First-principles data

Within r2SCAN, a vanadium substitutional on Si neighboring a Mg substitutional on Si in 4H-SiC (4H polytype, charge -2, C1 symmetry, atom: the defect's Mg, with 4 C as neighbours) is found to have a highest single-atom vibrational wavenumber with all other atoms frozen of 408 cm-1, an Einstein-oscillator wavenumber ν̃_E for one atom vibrating along its second-stiffest axis in an otherwise rigid lattice of 394 cm-1 and a lowest principal Einstein frequency of the atom with the rest of the lattice held fixed of 383 cm-1.